First-principles data

formula & symmetry & case & functional & remark & heat of solution at saturation [eV] & change of volume [Å³ per solute atom] \\
\hline
W2C & P-31m & dilute Sb solute & r2SCAN & it replaces W & 4.50 & 6.2 \\
Mn$_{2}$Ge & No. 194 & dilute P impurity & r2SCAN & it replaces Ge & 0.86 & -4.9 \\